Compound  Case  Theory  Remark  Result
a 6-atom Sb cluster on Si(111), with one H on each top Si atom  lowest form found, unreacted with the surface  PBEsol  the same calculation in r2SCAN+rVV10 missed its lab check; rests on an intact structure that is metastable against reacting with the surface  binding energy per atom against isolated adatoms (positive if bound) 2.50 eV; energy to detach one atom as an isolated adatom 3.11 eV; binding energy per atom against free atoms (positive if bound) 2.63 eV; energy to split into adsorbed clusters of 4 and 2 atoms 1.52 eV; energy to split into adsorbed clusters of 3 and 3 atoms 3.05 eV
a 6-atom Ta cluster on graphene  lowest form found, unreacted with the surface  rev-vdW-DF2  the same calculation in r2SCAN+rVV10 missed its lab check  binding energy per atom against isolated adatoms (positive if bound) 3.78 eV; energy to detach one atom as an isolated adatom 4.62 eV; energy per atom relative to the bulk metal 2.82 eV; binding energy per atom against free atoms (positive if bound) 5.44 eV; energy to split into adsorbed clusters of 4 and 2 atoms 6.11 eV; energy to split into adsorbed clusters of 3 and 3 atoms 5.54 eV
a 2-atom Pt cluster on bare AlN(10-10)  lowest form found, unreacted with the surface  PBEsol  the same calculation in r2SCAN+rVV10 missed its lab check  binding energy per atom against isolated adatoms (positive if bound) 0.27 eV; energy to detach one atom as an isolated adatom 0.55 eV; energy per atom relative to the bulk metal 1.67 eV
4-atom Cu cluster on TiN(111), with a full layer of O in the places of the next N, and H on one O in three  lowest-energy geometry found, no chemical reaction with the support  RPBE  the same calculation in r2SCAN+rVV10 missed its lab check; the intact adatom is only metastable; an idealized termination  binding energy per atom against isolated adatoms (positive if bound) 1.19 eV; energy to detach one atom as an isolated adatom 1.07 eV
a 4-atom Al cluster on bare β-Si3N4(0001)  lowest form found, unreacted with the surface  r²SCAN+rVV10  this method missed its lab check; the program warned about an electronic state; the surface is metastable, as it has a lower form  binding energy per atom against isolated adatoms (positive if bound) -0.67 eV; energy to detach one atom as an isolated adatom -1.30 eV
In_5 cluster on monolayer MoS2  lowest-energy geometry found, no chemical reaction with the support  rev-vdW-DF2  the same calculation in r2SCAN+rVV10 missed its lab check; a larger cell may hold a lower, longer shape  binding energy per atom against isolated adatoms (positive if bound) 0.45 eV; energy to detach one atom as an isolated adatom 0.50 eV; binding energy per atom against free atoms (positive if bound) 1.74 eV; energy to split into adsorbed clusters of 3 and 2 atoms 1.30 eV
6-atom Ir cluster on α-cristobalite SiO2(101) with 4.9 Cl per 100 Å²  lowest-energy geometry found, no chemical reaction with the support  HSE06+D3(BJ)//r²SCAN+rVV10  the same calculation in r2SCAN+rVV10 missed its lab check; rests on an intact structure that is metastable against reacting with the surface; the program warned about an electronic state  binding energy per atom against isolated adatoms (positive if bound) 2.14 eV; binding energy per atom against free atoms (positive if bound) 3.69 eV; energy to split into adsorbed clusters of 4 and 2 atoms 4.32 eV
Co_3 on monolayer h-BN  lowest-energy geometry found, no chemical reaction with the support  rev-vdW-DF2  the same calculation in r2SCAN+rVV10 missed its lab check  binding energy per atom against isolated adatoms (positive if bound) 1.57 eV; energy to detach one atom as an isolated adatom 2.19 eV; energy per atom relative to the bulk metal 3.04 eV; binding energy per atom against free atoms (positive if bound) 2.13 eV
Ag5 cluster adsorbed on clean TaC(100)  lowest-energy geometry found, no chemical reaction with the support  RPBE  the same calculation in r2SCAN+rVV10 missed its lab check  binding energy per atom against isolated adatoms (positive if bound) 0.40 eV; energy to detach one atom as an isolated adatom 0.51 eV; energy per atom relative to the bulk metal 0.45 eV; binding energy per atom against free atoms (positive if bound) 1.56 eV; energy to split into adsorbed clusters of 3 and 2 atoms 1.10 eV
Ru cluster with 5 atoms on Cu(111)  lowest-energy geometry found, no chemical reaction with the support  r²SCAN+rVV10  this method missed its lab check  binding energy per atom against isolated adatoms (positive if bound) 1.30 eV; energy to detach one atom as an isolated adatom 1.22 eV; energy per atom relative to the bulk metal 1.92 eV; binding energy per atom against free atoms (positive if bound) 4.75 eV; energy to split into adsorbed clusters of 3 and 2 atoms 1.94 eV
a 2-atom Fe cluster on bare monoclinic HfO2(-111)  lowest form found, unreacted with the surface  rev-vdW-DF2  the same calculation in r2SCAN+rVV10 missed its lab check; rests on an intact structure that is metastable against reacting with the surface  binding energy per atom against isolated adatoms (positive if bound) 0.83 eV; energy to detach one atom as an isolated adatom 1.66 eV
a 6-atom In cluster on hydroxylated α-Al2O3(0001), with 15.3 bridging OH per nm²  lowest form found, unreacted with the surface  HSE06+D3(BJ)//r²SCAN+rVV10  the same calculation in r2SCAN+rVV10 missed its lab check; the flat form isn't level  binding energy per atom against isolated adatoms (positive if bound) 0.73 eV; binding energy per atom against free atoms (positive if bound) 1.83 eV; energy to split into adsorbed clusters of 4 and 2 atoms 1.31 eV